Calculated properties

compound, space group, case, method, result
Sr2BiFeO6, P21/c, "gap: own, wavelength: 589, thickness: 500", r2SCAN+U, calculated optical absorption edge minus bandgap 0.62 eV; calculated Kane energy at the minimum direct band gap 0.00 eV; refractive index at 589 nm 2.88; double refraction for 589 nm light 0.041
BeB2O4, Pc, "gap: HSE06, wavelength: 589, thickness: 500", "an independent-particle absorption spectrum (r2SCAN, shifted to HSE06's gap)", calculated optical absorption edge minus bandgap 0.44 eV; refractive index at 589 nm 1.68; double refraction for 589 nm light 0.005
PdRb3O2, P41212, "gap: HSE06, wavelength: 589, thickness: 500", "an independent-particle absorption spectrum (r2SCAN, shifted to HSE06's gap)", calculated optical absorption edge minus bandgap 0.14 eV; refractive index at 589 nm 1.96; double refraction for 589 nm light 0.179